{"formula": "gas-phase dissociative ionization e⁻ + Ni(CO)3(py) → Ni(CO)3⁺ + pyridine + 2 e⁻", "case": "py: pyridine", "xc": "r²SCAN-D4//ωB97X-D3(BJ)", "remark": "not checked against measurements; the double hybrid and the other functionals disagree", "thermodynamic threshold (T = 0 K) [eV]": 9.61}